Simulation summary

compound; symmetry; case; functional; remark; calculated Eg [eV]
AlZnAsS; R3m, no. 160; -3.6% equibiaxial strain in (0001), other strain components zero; LC-ωPBE; -; 6.86
AlAuZr; F-43m, no. 216; (001) plane strained biaxially by +1%; GGA-PBEsol; -; 0.39
NaCu2PSe4; I-42m; -; HSE; -; 2.01
InSc2N3; P2/m, no. 10; -; HSE; -; 1.90
Ti2Se; P63/mmc, no. 194; -; HISS+SOC; -; 0.00
ordered Ge0.25Si0.75; I-42d, no. 122; +3% uniaxial deformation along [100], cell otherwise fixed; LMBJ; -; 1.04
Rb2NaInCl4; P2/m; -; N12-SX; -; 3.92
MgBeAsH; P3m1; on the lattice of MgBePH; MN15-L; doubtful: so small a gap may close between the k-points; 0.08